Calculated properties

PET-OMAD-S (machine-learned potential) gives Na₂SrGeBr₆ [R3] (remark: without LO-TO splitting) a maximum zone-center phonon frequency (no LO-TO splitting) of 164 cm⁻¹.

BLYP gives RbBrF₂ [P6₃/mmc] (remark: doubtful: it relaxed to a cell whose proportions differ from the given one's by over 8%; without LO-TO splitting) a maximum zone-center phonon frequency (no LO-TO splitting) of 476 cm⁻¹.

r2SCAN predicts that Y₈Si₅C [I4̄] (-1.2% biaxial strain in the (001) plane) (remark: without LO-TO splitting) has a maximum zone-center phonon frequency (no LO-TO splitting) of 376 cm⁻¹.

r2SCAN gives InGaAl₂Sb₄ [P4̄m2] (remark: without LO-TO splitting) a maximum zone-center phonon frequency (no LO-TO splitting) of 328 cm⁻¹.

PBEsol predicts that NbWAl [Imma] (remark: without LO-TO splitting) has a maximum zone-center phonon frequency (no LO-TO splitting) of 524 cm⁻¹.

SevenNet-0 (machine-learned potential) gives ScAlSe₂O₆F₂ [Pm] (remark: without LO-TO splitting) a maximum zone-center phonon frequency (no LO-TO splitting) of 854 cm⁻¹.

PBEsol gives ordered CdS₀.₄Te₀.₆ [I4̄m2] (remark: without LO-TO splitting) a maximum zone-center phonon frequency (no LO-TO splitting) of 257 cm⁻¹.

WC predicts that HgYAuGa [F4̄3m] (remark: without LO-TO splitting) has a maximum zone-center phonon frequency (no LO-TO splitting) of 161 cm⁻¹.